First-principles data

Within DFT-r2SCAN, Li3Pd4Ga2 (P-3m1) is found to have a states at the Fermi level per eV per atom of its element (Pd 4d) of 0.16, a states at the Fermi level per eV per atom of its element (Ga 4s) of 0.069 and a states at the Fermi level per eV per atom of its element (Ga 4p) of 0.47.
Within DFT-r2SCAN, FeSbTe (Pmn21) is found to have a states at the Fermi level per eV per atom of its element (Fe 3d) of 0.22, a states at the Fermi level per eV per atom of its element (Sb 5s) of 0.016, a states at the Fermi level per eV per atom of its element (Sb 5p) of 0.057, a states at the Fermi level per eV per atom of its element (Te 5s) of 0.013 and a states at the Fermi level per eV per atom of its element (Te 5p) of 0.070.
Sr2IrAuN (P4/mmm) was studied in DFT-r2SCAN, where its states at the Fermi level per eV per atom of its element (Sr 4d) equals 0.44, its states at the Fermi level per eV per atom of its element (Ir 5d) equals 0.35, its states at the Fermi level per eV per atom of its element (Au 5d) equals 0.031 and its states at the Fermi level per eV per atom of its element (N 2p) equals 0.18.
Within DFT-r2SCAN, Ba4Nb4O11 (Cmmm) is found to have a states at the Fermi level per eV per atom of its element (Ba 5d) of 0.077, a states at the Fermi level per eV per atom of its element (Nb 4d) of 1.02 and a states at the Fermi level per eV per atom of its element (O 2p) of 0.065.